Calculated properties

normal Si-Si bond close to the Si(001)/SiO2 interface in model 3, 1.5 Å into the Si from interface 1, at a site bonded to 1 O + 3 Si | TASK (remark: one site in one model; shallow levels aren't counted) | stable charge state throughout the Si band gap: 0.00 e
pristine W(110), reaction Ru(EtCp)2 → C14H17Ru* + H* (by C-H scission; Ru(EtCp)2 = bis(ethylcyclopentadienyl)ruthenium) at a full inhibitor layer of butanal (bound by butanal → C4H7O* + ½ H2; 4.0 per nm²), 1.48 nm² cell | r2SCAN+rVV10 (remark: not checked against measurements) | transition-state energy referenced to the reactants at infinite separation: 1.51 eV | Ea from the adsorbed state: 2.19 eV | shift of the transition-state energy by the inhibitor, inhibited less uninhibited surface, each at its best site: 5.54 eV | energy of the adsorbed products relative to the separated reactants: 0.68 eV
wurtzite GaN with Zn on 8.33% of the cation sites and Nb on 4.17% of the cation sites, stress-free, one quasi-random Ga42Zn4Nb2N48 cell, lowest unconstrained path found for polarization reversal in 48 formula units | HSE06 on r2SCAN+rVV10 geometries | calculated bandgap (at the transition state): 2.96 eV
OH-terminated α-cristobalite SiO2(101), 4.9 single SiOH/nm², reaction O-H* + SiMe3Cl + MeNH2 → O-SiMe3* + MeNH2·HCl (first ligand exchange), 1.63 nm² cell | r2SCAN+rVV10 (remark: this method missed its lab check on barriers) | activation barrier from the adsorbed state: 0.77 eV | apparent barrier referenced to separated reactants: -0.67 eV | energy barrier of the reverse surface reaction, from adsorbed products: 1.62 eV | energetic span of the reaction path, desorption included (largest rise from any state to a later one): 1.45 eV
MoOI surface species on tetragonal MoSi2(110) with Mo and Si in the outermost layer | rev-vdW-DF2 (remark: this method missed its lab check) | adsorption energy E_ads (negative = bound): -5.66 eV | energy of formation from Mo(s), HI(g), H2O(g) and H2(g): -2.23 eV
the reaction MoO(OH)* → MoO* + OH* on Mo/N-terminated β-Mo2N(001) | harmonic transition-state theory on r2SCAN+rVV10//rev-vdW-DF2 (remark: the same calculation in rev-vdW-DF2 missed its lab check on barriers) | log10 k_fwd (s⁻¹) at 200 °C: -3.7 | log10 k_fwd (s⁻¹) at 300 °C: -0.8 | log10 k_fwd (s⁻¹) at 400 °C: 1.2 | log₁₀(k_−1/s⁻¹), reverse step, per site with θ = 1 for each reacting adsorbate, T = 300 °C: 12.0
amorphous SiOCN network in which 11% of the atoms are hydrogen (simulation cell Si40O40N18C10H14), one Ar atom, at one cell's lowest site, centred 2.91 Å from the nearest atom of the undisturbed glass, closest contact Ar to H 2.90 Å, at rest | r2SCAN+rVV10 (remark: the glass is a bond-switching model) | QTAIM charge of Ar: -0.01 e | largest shift in position of a host atom: 0.03 Å | glass-network distortion energy ΔE_dist: 0.00 eV
SiBr4 adsorbed on the clean Ir(111) surface, coverage 0.98 per nm², intact | rev-vdW-DF2 (remark: at best metastable, as a reacted form is lower in r2SCAN+rVV10) | min. d(Si–Ir), adsorbate Si to surface Ir: 2.37 Å
adsorbed CCHCHC(C)C on Ru(10-15) | optB88-vdW//rev-vdW-DF2 (remark: the same calculation in rev-vdW-DF2 missed its lab check) | E_f (vs. CH4(g), H2(g)): 6.50 eV
one N atom replacing one O atom in amorphous In-Ga-Zn oxide (In:Ga:Zn atomic ratio 4:1:1), at an O site originally bonded to In at 2.07 Å, In at 2.10 Å, In at 2.23 Å | hybrid DFT (HSE06) (remark: a learned potential made the glass; not checked against measurements, and a related check on crystals missed; a single hole may be bound too weakly; one site in one model) | E_CBM - E(+/0): -0.21 eV | E_CBM - E(0/-): 0.32 eV | E(+/0) - E_VBM: 2.36 eV | E(0/-) - E_VBM: 1.83 eV
aqueous YCl2(H2O)-OY(OH)2(H2O) + F⁻ reaction (Y–O cleavage, Y2O3 cluster model), 3 further explicit waters, etchant at 1 mol/L, an alternative to the lowest path found, a path on which the metal first binds the new group | ωB97M-V/SMD//B3LYP-D4 (remark: this method missed its lab check; the metal has fewer neighbors than in many solids, so may react far more easily than its film; the metal may hold too few waters; ωB97M-V's barriers on metals are below measured ones; forms with a further bridge, which can be much lower, were left out) | ΔG‡ at 25 °C (maximum rise in G from the reactants or any prior minimum): 53.4 kJ mol⁻¹
a-InGaZnO4 (cooling rate 3 K/ps), O atom (bonded to 2 In and 1 Ga; 3.39 Å from the defect) at interstitial H (charge -1; as H on metal; nearest metals Zn at 1.7 Å, Ga at 1.8 Å, Ga at 3.0 Å, Zn at 3.3 Å and Ga at 3.3 Å) | HSE06 on r2SCAN geometries (remark: such values missed their lab check; a learned potential made the glass; usually not the lowest form at this charge; includes a lasting rearrangement of the glass) | ¹⁷O NMR quadrupolar coupling parameter C_Q: 3.95 MHz
Si in place of one Mo atom in the top plane of the Mo(100) surface | RPBE on rescaled rev-vdW-DF2 geometries (remark: the same calculation in rev-vdW-DF2 missed its lab check on pure metals) | E_sub (Si replacing Mo, solid Si and Mo as references): -1.56 eV | solute segregation energy (zero at the corresponding site 4.6 Å deep, negative where this site is more stable): -1.49 eV
Cl2 adsorption on Si(100)-2×1 with a single Cl on each atom of every dimer, coverage 0.85 per nm², reacted: split into 2 × Cl (on Si), 1 Cl-Cl bond opened | RPBE-D3//r2SCAN+rVV10 (remark: not checked against measurements; other products may be lower) | reaction energy for chemisorption from the gas, with reaction at the surface (negative = exothermic): -1.04 eV
aqueous-phase Si–N bond breaking by H3PO4 in silicon nitride modeled by the Si(NH2)2(OH)-NHSiH3 cluster, 3 further explicit waters, etchant at 1 mol/L, an alternative to the lowest path found, associative path | DLPNO-CCSD(T)/CBS//B3LYP-D4 plus ωB97M-V/SMD solvation (remark: this method missed its lab check; ωB97M-V's Si-N barriers are far below those from measured etch rates) | ΔG‡ at 25 °C (maximum rise in G from the reactants or any prior minimum): 70.3 kJ mol⁻¹
the reaction Ti(N(CH3)2)2* → Ti(N(CH3)2)* + N(CH3)2* on Al-terminated γ-TiAl(110) | RPBE//rev-vdW-DF2 (remark: this method puts whole depositions too far uphill; may include the slab's own magnetism) | ΔE_rxn (species adsorbed separately): 0.71 eV